DFT results

TiHf2VO8 (C222), on the lattice of TiHf2NbO8
functional: hybrid DFT (HSE06)
net magnetic moment: 0.08 μB/atom

Mn4CoPtNi4 (P4/m), biaxial ε∥ = +3%, (001) plane
functional: v2-sregTM
remark: not the ground state
net magnetic moment: 1.81 μB/atom

Ag4Fe2Sn2Se7S (Pm), under 2 GPa
functional: DFT (r2SCAN)
net magnetic moment: 0.00 μB/atom

MnAu5 (Cmmm)
functional: DFT (PBEsol)
net magnetic moment: 0.72 μB/atom

full-Heusler ZrCo2Ga (Fm-3m)
functional: SOGGA
net magnetic moment: 0.25 μB/atom

Ni2Cu (Immm)
functional: r2SCAN-L
net magnetic moment: 0.34 μB/atom

CuAl2O4 spinel, uniaxially strained by +1% along [001]
functional: DFT (r2SCAN)
net magnetic moment: 0.14 μB/atom

Ba2SrMnO6 (Fm-3m)
functional: rMS-RPBEl
net magnetic moment: 0.10 μB/atom

K2BaIrO4 (I-4m2), biaxial ε∥ = +2%, (001) plane
functional: DFT (r2SCAN)
net magnetic moment: 0.00 μB/atom

C4H12Cl2CoN20 (P4nc), under 16 GPa
functional: TASK
net magnetic moment: 0.03 μB/atom

CrCo2Te4 (C2/m), on the lattice of CrRh2Te4
functional: PBEsol+SOC
net magnetic moment: 0.59 μB/atom

Ag2MnGaSe4 (Fmm2)
functional: hybrid DFT (HSE06)
net magnetic moment: 0.50 μB/atom

NpAl3 (Pm-3m)
functional: hybrid DFT (HSE06)
net magnetic moment: 0.00 μB/atom

FeCo2Ni (I-4m2), biaxial ε∥ = -0.8%, (001) plane
functional: DFT-LDA
net magnetic moment: 1.50 μB/atom

K2CuC2O6 (Fdd2), under 6 GPa
functional: HISS
net magnetic moment: 0.09 μB/atom

MnPt9Au2 (P4/mmm), biaxial ε∥ = -1.5%, (100) plane
functional: optB88-vdW
net magnetic moment: 0.37 μB/atom